Calculations on the reaction O-H* + Hf(MeCp)2Me(OMe) → O-Hf(MeCp)Me(OMe)* + MeCpH (first ligand exchange) on SiO2(101) surface (α-cristobalite) bearing 4.9 OH/nm² as single silanols (lateral cell area of 1.63 nm²) with r2SCAN+rVV10 yield a length of the new Hf-O bond in the product of 1.96 Å. With harmonic transition-state theory on r2SCAN+rVV10//rev-vdW-DF2, we obtain for the step in which adsorbed MoCl5 and adsorbed SiCl3 react to give adsorbed MoCl4 and adsorbed SiCl4 on Si-terminated Mo3Si(110) (remark: the same calculation in rev-vdW-DF2 missed its lab check on barriers; a lower minimum than the products' lies just after the saddle) a log10 of the backward rate constant in s⁻¹ (300 °C, per site at unit coverages) of 12.1. With HSE06 (partly with r2SCAN force constants) + T-matrix and Boltzmann transport, we obtain for nitrogen-site boron in w-AlN (charge state +4, off-site B (interstitial–vacancy-like), free-carrier scattering neglected, directionally averaged) (remark: the same calculation in r2SCAN missed its lab check on dopants that give free carriers; the defect's scattering is probably a little low) a threshold defect concentration (lowering the lattice thermal conductivity at 300 K by 10%) of 3.1e+18 cm⁻³ and a threshold defect concentration (lowering the lattice thermal conductivity at 300 K by 50%) of 4.2e+19 cm⁻³. With r2SCAN + Boltzmann transport with a constant mean free path, we obtain for Ti2PbC in P63/mmc (r2SCAN-relaxed structure) (remark: this method missed its lab check; so anisotropic that a polycrystal's value can lie far from the mean) an ordinary weak-field Hall coefficient at 295 K (negative if electron-like) (field along a) of -2.69 ×10⁻¹⁰ m³/C, an ordinary weak-field Hall coefficient at 295 K (negative if electron-like) (field along c) of -2.11 ×10⁻¹⁰ m³/C and an ordinary weak-field Hall coefficient at 295 K (negative if electron-like) (averaged over directions) of -2.50 ×10⁻¹⁰ m³/C.